Formula & Space group & Case & Functional & Remark & Result \\
\hline
tetragonal FeAuZn & P4/nmm & - & r2SCAN + SOC & - & magnetic anisotropy constant 1.08 MJ/m³; magnetic anisotropy energy 0.29 meV per magnetic atom \\
Bi$_{12}$SiO$_{20}$(100)/cubic GaN(100) interface & - & - & r2SCAN+rVV10 with HSE06 band edges & - & conduction offset (film less substrate) 0.02 eV \\
Th3P4-type zirconium(IV) nitride & - & for T = 600 K & r2SCAN meta-GGA & - & frequency below which heat is carried (50%) 103 cm-1 \\
P-62m TaN(10-10) on P42/mnm SnO2(100) & - & - & r2SCAN+rVV10 with HSE06 band edges & this method failed a lab check: a barrier's change between two metals on one substrate & electron barrier -0.59 eV; hole barrier 3.45 eV \\
orthorhombic V$_2$IrSi & Immm & - & r2SCAN meta-GGA & - & field gradient Vzz (Ir) 36.4 ×10²¹ V/m²; field gradient's asymmetry (Ir) 0.26 \\
CaBi2Ta2O9 & Cmc21 & Mn on Ta's site, in the growth that favours it most & r2SCAN with HSE06 band edges & further charges may be stable & formation energy with Fermi level at valence band top (charge +1) 0.98 eV \\
tetragonal Li$_2$Ag$_2$TiS$_4$ & I$\bar{4}$2m & - & r2SCAN meta-GGA & - & rms displacement along one axis at 0 K (Li) 0.101 Å; rms displacement along one axis at 0 K (Ag) 0.054 Å; rms displacement along one axis at 0 K (Ti) 0.043 Å; rms displacement along one axis at 0 K (S) 0.056 Å \\
CaAuSi2 & P21/m & 197Au Mössbauer spectrum & r2SCAN meta-GGA & - & quadrupole splitting (Au) 2.84 mm/s; field gradient Vzz (Au) 23.5 ×10²¹ V/m²; field gradient's asymmetry (Au) 0.94 \\
β-Ga$_2$O$_3$(100)–W$_2$B interface & - & - & r2SCAN with HSE06 band edges & this method failed its lab check & electron barrier 0.58 eV \\
orthorhombic CaAgAsO$_4$ & Cmcm & - & GW (G₀W₀@r2SCAN) & - & theoretical band gap 4.11 eV \\
EuZr(BO3)2 & R-3 & - & r2SCAN + SOC & - & orbital moments (spins along c, Eu) -0.026 μB; orbital moments (spins along a, Eu) -0.032 μB \\
CsLi6IrO6 & R-3m & - & r2SCAN shifted to the HSE06 gap & - & direct absorption at 589 nm 4.2 per μm; efficiency of an ideal solar cell 0.5 μm thick by direct absorption 24.8 % \\
beta-magnesium pyrovanadate & - & Mg vacancy ($\mathrm{Vac_{Mg}}$), 2i site, fractional coordinates 0.01, 0.29, 0.08, growth regime where this defect forms most readily & r2SCAN with HSE06 band edges & - & formation energy with Fermi level in mid gap 3.11 eV \\
1L-SnSe$_2$/1L-BiTeI & - & - & HSE06 with a spin-orbit shift & - & theoretical lower sheet's gap 0.974 eV; theoretical upper sheet's gap 1.452 eV \\
Li2Mg3Au2Cd & P-4m2 & 197Au Mössbauer spectrum & r2SCAN meta-GGA & - & quadrupole splitting (Au) 0.16 mm/s; field gradient Vzz (Au) 1.45 ×10²¹ V/m²; field gradient's asymmetry (Au) 0.64 \\
rhombohedral Mg$_2$FePtO$_6$ & R3 & - & r2SCAN+U & - & rms displacement at 298 K (Mg, c) 0.075 Å; rms displacement at 298 K (Mg, perpendicular to c) 0.072 Å; rms displacement at 298 K (Fe, c) 0.068 Å; rms displacement at 298 K (Fe, perpendicular to c) 0.065 Å; rms displacement at 298 K (Pt, c) 0.054 Å; rms displacement at 298 K (Pt, perpendicular to c) 0.050 Å \\
Al2Mo3O12 & Pbcn & Mo on Al's site, in the growth that favours it most & r2SCAN with HSE06 band edges & - & formation energy with Fermi level in mid gap 0.55 eV \\
triclinic Pd$_8$Au$_2$S & P$\bar{1}$ & - & r2SCAN meta-GGA & - & field gradient Vzz (Au) 2.31 ×10²¹ V/m²; field gradient's asymmetry (Au) 0.51; quadrupole coupling size (Au) 30.5 MHz; highest NQR line (Au) 15.9 MHz \\
tetragonal SrCa$_2$YRh & P4/mmm & - & r2SCAN meta-GGA & - & plasma frequency 2.88 eV; rms Fermi velocity 4.68 ×10⁵ m/s; resistivity times mean free path 29.6 ×10⁻¹⁶ Ω m²; lowest plasma frequency 2.78 eV; highest plasma frequency 3.06 eV; resistivity times mean free path along best axis 27.2 ×10⁻¹⁶ Ω m² \\
tetragonal Ta$_2$Co$_2$Zn & P4/mbm & - & r2SCAN meta-GGA & The state that began with all its spins parallel has moments of quite other sizes, and lies 27 meV per spin above this order in r2SCAN, which is far less than in the model. So its spins don't follow the model, and none of these values can be relied on & mean spins with what they induce (Co) 0.42 μB \\
orthorhombic LaAuOTe & Cmme & - & r2SCAN meta-GGA & - & rms displacement along one axis at 298 K (La) 0.080 Å; rms displacement along one axis at 298 K (Au) 0.143 Å; rms displacement along one axis at 298 K (O) 0.088 Å; rms displacement along one axis at 298 K (Te) 0.100 Å \\
DyMoO4Cl & C2/m & Nb on Mo's site, in the growth that favours it most & r2SCAN with HSE06 band edges & further charges may be stable & formation energy with Fermi level at valence band top (charge -1) 3.54 eV \\
orthorhombic LaTa$_3$O$_9$ & Pnma & W atom occupying a Ta lattice site ($\mathrm{W_{Ta}}$), 4a position (0, 0, 0), optimal growth conditions for forming this defect & r2SCAN with HSE06 band edges & further charges may be stable & formation energy with Fermi level at valence band top (charge +1) -2.82 eV; formation energy with Fermi level at valence band top (charge 0) 0.46 eV; formation energy with Fermi level at valence band top (charge -1) 4.09 eV; formation energy with Fermi level at valence band top (charge -2) 8.17 eV \\
triclinic Ag$_4$HgCl$_7$ & P$\bar{1}$ & - & r2SCAN+rVV10 & - & field gradient Vzz (Hg) -46.9 ×10²¹ V/m²; field gradient's asymmetry (Hg) 0.24; quadrupole coupling size (Hg) 439 MHz; highest NQR line (Hg) 221 MHz \\